{"compound": "CeCuGe", "space_group": "#194", "system": "-1.6% (0001) biaxial strain", "method": "PET-OMat-S (machine-learned potential)", "lowest optical phonon at the zone centre (negative if imaginary) [cm⁻¹]": 87.66}
{"compound": "Pt3Ag2Cu", "space_group": "P-3m1", "system": "+2% uniaxial strain along [11-20], other dimensions held", "method": "HSE06 hybrid DFT", "calculated band gap [eV]": 0.00}